DFT results

r2SCAN meta-GGA run on RhAl2 (Fd-3m) finished: G = 66.6 GPa, Young's modulus of elasticity = 173 GPa, Poisson's ratio (μ) = 0.30, density = 5.84 g cm⁻³, bulk modulus B = 142 GPa, universal anisotropy = 0.09
r2SCAN meta-GGA run on SrAg2GeS4 (I222) finished: G = 18.3 GPa, Young's modulus of elasticity = 48.7 GPa, Poisson's ratio (μ) = 0.33, density = 4.63 g cm⁻³, bulk modulus B = 44.9 GPa, universal anisotropy = 0.48; vs expt.: SrAg2GeS4 (tetragonal, I-42m): density 4.688 g/cm³ (calculated from X-ray cell)
r2SCAN meta-GGA run on ordered W1.5Mo1.5Al (R32) finished: G = 141 GPa, Young's modulus of elasticity = 357 GPa, Poisson's ratio (μ) = 0.26, density = 12.2 g cm⁻³, bulk modulus B = 251 GPa, universal anisotropy = 0.19
r2SCAN meta-GGA run on SrPdPtSn (R3m) finished: G = 28.8 GPa, Young's modulus of elasticity = 75.6 GPa, Poisson's ratio (μ) = 0.31, density = 8.78 g cm⁻³, bulk modulus B = 61.7 GPa, universal anisotropy = 1.4
r²SCAN+rVV10 run on Ca4Bi2Sb (I-42d) finished: G = 19.3 GPa, Young's modulus of elasticity = 50.0 GPa, Poisson's ratio (μ) = 0.29, density = 5.36 g cm⁻³, bulk modulus B = 40.4 GPa, universal anisotropy = 0.50
r²SCAN+rVV10 run on Ga4Bi3As (P-43m) finished: G = 27.8 GPa, Young's modulus of elasticity = 70.4 GPa, Poisson's ratio (μ) = 0.27, density = 7.00 g cm⁻³, bulk modulus B = 50.0 GPa, universal anisotropy = 0.45
r2SCAN meta-GGA run on V4GaGe (P4/mmm) finished: G = 93.4 GPa, Young's modulus of elasticity = 227 GPa, Poisson's ratio (μ) = 0.21, density = 6.91 g cm⁻³, bulk modulus B = 132 GPa, universal anisotropy = 0.27
r2SCAN meta-GGA run on Nb4RhPt3 (P4/mmm) finished: G = 111 GPa, Young's modulus of elasticity = 289 GPa, Poisson's ratio (μ) = 0.30, density = 13.7 g cm⁻³, bulk modulus B = 245 GPa, universal anisotropy = 1.4
r2SCAN meta-GGA run on ScPdGa2 (Cmcm) finished: G = 55.1 GPa, Young's modulus of elasticity = 143 GPa, Poisson's ratio (μ) = 0.30, density = 7.19 g cm⁻³, bulk modulus B = 118 GPa, universal anisotropy = 0.62
r2SCAN meta-GGA run on Sr2RhPdAl4 (Amm2) finished: G = 36.1 GPa, Young's modulus of elasticity = 89.7 GPa, Poisson's ratio (μ) = 0.24, density = 4.58 g cm⁻³, bulk modulus B = 55.1 GPa, universal anisotropy = 0.71
r²SCAN+rVV10 run on C6H3FeN2O5 (C2/c) finished: G = 13.1 GPa, Young's modulus of elasticity = 34.4 GPa, Poisson's ratio (μ) = 0.32, density = 2.33 g cm⁻³, bulk modulus B = 20.3 GPa, universal anisotropy = 16
r2SCAN meta-GGA run on Ag3NbS4 (Pmn21) finished: G = 9.5 GPa, Young's modulus of elasticity = 26.8 GPa, Poisson's ratio (μ) = 0.42, density = 4.83 g cm⁻³, bulk modulus B = 51.2 GPa, universal anisotropy = 0.35